crystal & symmetry & case & observed & functional & result \\
\hline
L12 ZrRh₃ & - & - & - & DFT (PBEsol) & frequency of the lowest Γ-point optical mode (negative values denote imaginary frequencies) 157.2 1/cm \\
RhNiAl₂ & P4/mmm & -1.2% uniaxial strain along [001] & - & MACE-MPA-0 (machine-learned potential) & frequency of the lowest Γ-point optical mode (negative values denote imaginary frequencies) 133.1 1/cm \\
ordered InSe₀.₅S₀.₅ & P6̄m2 & - & - & PBE+D3(BJ) & frequency of the lowest Γ-point optical mode (negative values denote imaginary frequencies) 20.76 1/cm \\
GaAlBP3 & P3m1 & - & - & PET-MAD-S 1.6 (machine-learned potential) & frequency of the lowest Γ-point optical mode (negative values denote imaginary frequencies) 91.66 1/cm \\
PtCuAl₃ & P3m1 & +2% biaxial strain in the (0001) plane, other dimensions held & - & DFT (PBE) & frequency of the lowest Γ-point optical mode (negative values denote imaginary frequencies) 92.98 1/cm \\
ordered Ba₀.₅Sr₀.₅HfO₃ & Fm3̄m & - & - & optB88-vdW & frequency of the lowest Γ-point optical mode (negative values denote imaginary frequencies) -125.6 1/cm \\
BaAl₂ZrO₆ & R32 & at 4 GPa & - & DFT (PBEsol) & frequency of the lowest Γ-point optical mode (negative values denote imaginary frequencies) -235.8 1/cm \\
inverse perovskite barium lithium fluoride & - & +3% shear strain between [110] and [001] & unstrained LiBaF3 (Pm-3m): refractive index = 1.64 (at 193 nm) & DFT (PBEsol) & frequency of the lowest Γ-point optical mode (negative values denote imaginary frequencies) 116.8 1/cm; ⟨ε∞⟩ 2.683; orientationally averaged refractive index in the long-wavelength limit 1.638 \\
hexagonal zirconium monophosphide & P6₃/mmc & - & - & DFT (PBEsol) & frequency of the lowest Γ-point optical mode (negative values denote imaginary frequencies) 109.5 1/cm \\
LiZnN & F-43m & +0.8% biaxial strain in the (110) plane & - & CHGNet 0.3.0 (machine-learned potential) & frequency of the lowest Γ-point optical mode (negative values denote imaginary frequencies) 251.9 1/cm \\
zirconium oxide & C2/m & - & ZrO2 (phase not stated): electronic permittivity = 4.8 (from refractive index squared), refractive index = 2.2 (mean index) & DFT (PBEsol) & frequency of the lowest Γ-point optical mode (negative values denote imaginary frequencies) 95.46 1/cm; ⟨ε∞⟩ 4.345; orientationally averaged refractive index in the long-wavelength limit 2.084 \\
TaCrAl10 & P312 & - & - & PET-OMat-S (machine-learned potential) & frequency of the lowest Γ-point optical mode (negative values denote imaginary frequencies) 121.5 1/cm \\